Formula & Space group & Theory & Remark & Enthalpy of mixing ΔH$_{mix}$ from the I41md end members IrAsO$_{4}$ and IrPO$_{4}$ [meV per atom] \\
\hline
Ir2AsPO8 & Imm2 & DFT-PBEsol & doubtful: the cell and its end members may not have kept one structure & 8.680 \\